First-principles data

r²SCAN predicts that an O atom (bonded to 1 In, 2 Ga and 1 Zn; 2.77 Å from the defect) at an O vacancy holding one H (charge -1; as H on metal; the missing O was bonded to 1 In, 1 Ga and 1 Zn; nearest metals Zn at 2.0 Å, In at 2.1 Å, Ga at 2.2 Å, Ga at 2.6 Å and Ga at 2.9 Å) in non-crystalline InGaZnO4 (remark: not checked against measurements; a learned potential made the glass; it may ionize in a larger cell; metals trap two of the electrons, and in HSE06 such forms are almost never as stable as charge +1; without the cell's charged background, about 0.2 eV higher per unit of positive charge; with the core hole its sign may differ) has a ΔEB(O 1s, initial state) with respect to the pristine-film O average of 0.01 eV and an initial-state O 1s core-level binding energy shift relative to the same atom in the defect-free structure of 0.19 eV.